Calculated properties

DFT-LDA run on Fe6Ga2Al in C2/m finished: electronic density of states near the Fermi level (within about 0.2 eV) = 0.662 states/eV per atom, degree of spin polarisation around E_F = -37.90 %, max. atomic spin moment m_s = 2.337 Bohr magnetons
vdW-DF-cx run on platinum tin antimonide Pt5SnSb in P4/mmm finished: electronic density of states near the Fermi level (within about 0.2 eV) = 0.435 states/eV per atom